Computed values

formula	space group	case	method	remark	result
Zr3S2Se2Te2	P-3m1	+2% biaxial strain in the (0001) plane, other dimensions held	rev-vdW-DF2	-	electronic density of states near the Fermi level (within about 0.2 eV) 0.201 states/eV per atom; energy relative to the unstrained structure 7.792 meV atom⁻¹; average of the two in-plane principal stresses (tension taken as positive) 2.312 GPa
AgNi2IO6	R3, No. 146	(0001) plane strained biaxially by -2%	DFT-HSE06	not the ground state	unit cell dimension a 5.156 Å; cell parameter along the c axis 14.80 Å; mass density 6.554 g cm⁻³; average nearest-neighbour interatomic distance 1.945 Å; shortest center-to-vertex distance in the Ni coordination polyhedron 1.987 Å; maximum distance from Ni to its first-shell neighbors 2.228 Å
Hf2FeIr2NiAl2	P-4m2, No. 115	-	DFT (LDA)	-	magnetic moment per atom 0.00 μB/atom
MgNi2O4	Cmcm, No. 63	-	DFT-HSE06	-	magnetic moment per atom 0.29 μB/atom